Computed values

At the GGA-PBEsol level, CdBH₅ [C2/c] (on the lattice of ZnBH5) shows a directional harmonic mean hole mass ⟨1/m_h*⟩⁻¹ of 0.648 m_e.

At the LDA level, C4H4N8 [P21/c] (at 6 GPa) (remark: doubtful) shows a directional harmonic mean hole mass ⟨1/m_h*⟩⁻¹ of 1.956 m_e.

At the r2SCAN+D3(BJ) level, ScPS4 [P-1] (-2.25% biaxial strain in the (001) plane) shows a directional harmonic mean hole mass ⟨1/m_h*⟩⁻¹ of 1.182 m_e, a strain energy E_s of 6.459 meV/atom and an average in-plane stress (tensile positive) of -2.108 GPa.

According to TPSS, MgO [Pm-3m] (at 16 GPa) has a directional harmonic mean hole mass ⟨1/m_h*⟩⁻¹ of 1.081 m_e.

At the r²SCAN level, Cd₃HgSe₄ [Pmm2] shows a directional harmonic mean hole mass ⟨1/m_h*⟩⁻¹ of 0.151 m_e.

According to HSE, CsRbAg₆Te₄ [C2/m] (+0.8% uniaxial strain along [001]) (remark: doubtful: the result may have an error that comes from the set-up or the analysis) has a directional harmonic mean hole mass ⟨1/m_h*⟩⁻¹ of 0.658 m_e.

According to mBEEF, ScInTa₂O₈ [P2] (remark: doubtful) has a directional harmonic mean hole mass ⟨1/m_h*⟩⁻¹ of 2.781 m_e.

At the HSE06+D3(BJ) level, Ge₂H₇N₃O₂ [P-1] (remark: doubtful) shows a directional harmonic mean hole mass ⟨1/m_h*⟩⁻¹ of 2.568 m_e.

At the GGA-PBEsol level, Sr₂NiPdS₄ [C2/m] (on the lattice of Sr2NiPdSe4) (remark: doubtful: the gap is so narrow that the bands may be inverted) shows a directional harmonic mean hole mass ⟨1/m_h*⟩⁻¹ of 2.918 m_e.

According to AM05, NbSeSH [R3m] (-4.5% uniaxial strain along [11-20]) has a directional harmonic mean hole mass ⟨1/m_h*⟩⁻¹ of 0.724 m_e.

According to SCAN, K₂ZrPoO₆ [Fm-3m] (remark: doubtful) has a directional harmonic mean hole mass ⟨1/m_h*⟩⁻¹ of 1.468 m_e.

According to MS1, C₃₀H₁₈ [P2₁/c] (at 2 GPa) has a directional harmonic mean hole mass ⟨1/m_h*⟩⁻¹ of 1.071 m_e.

At the r2SCAN+D3(BJ) level, C₁₃H₁₀N₄Te₅ [C2] shows a directional harmonic mean hole mass ⟨1/m_h*⟩⁻¹ of 1.222 m_e.

At the r²SCAN level, Tl2Al2Se3S [Pm] shows a directional harmonic mean hole mass ⟨1/m_h*⟩⁻¹ of 1.032 m_e and a median optical excitation energy of 5.527 eV.

At the HSE level, Cd₄AtI₇ [Cm] (remark: doubtful) shows a directional harmonic mean hole mass ⟨1/m_h*⟩⁻¹ of 0.786 m_e.

According to LDA, AuAlGeSe4 [I-4] has a directional harmonic mean hole mass ⟨1/m_h*⟩⁻¹ of 0.203 m_e.

According to r2SCAN+rVV10, silver(I) cyanide [R3m] has a directional harmonic mean hole mass ⟨1/m_h*⟩⁻¹ of 1.343 m_e.

At the HSE06+D3 level, C₂CdN₂ [P4₂/mnm] shows a directional harmonic mean hole mass ⟨1/m_h*⟩⁻¹ of 1.092 m_e.

At the LDA level, sulfurous anhydride [Aea2] (at 1.5 GPa) shows a directional harmonic mean hole mass ⟨1/m_h*⟩⁻¹ of 1.354 m_e.

At the r2SCAN+D3(BJ) level, C₂₆H₁₂S₈ [P-1] (remark: doubtful) shows a directional harmonic mean hole mass ⟨1/m_h*⟩⁻¹ of 1.123 m_e.

According to HSE06+D3(BJ), CH₃F₂NOS [P-1] (at 2 GPa) (remark: doubtful) has a directional harmonic mean hole mass ⟨1/m_h*⟩⁻¹ of 4.961 m_e.

At the vdW-DF2 level, chalcopyrite silver thioaluminate (+1.5% shear strain between [110] and [001]) shows a directional harmonic mean hole mass ⟨1/m_h*⟩⁻¹ of 1.385 m_e, a strain energy E_s of 0.402 meV/atom and a tangential stress of 0.375 GPa.

At the GGA-PBEsol level, beta-quartz silicon(IV) oxide (remark: doubtful) shows a directional harmonic mean hole mass ⟨1/m_h*⟩⁻¹ of 2.764 m_e.

According to LDA, In₂CaF₄ [I4/mmm] has a directional harmonic mean hole mass ⟨1/m_h*⟩⁻¹ of 0.828 m_e.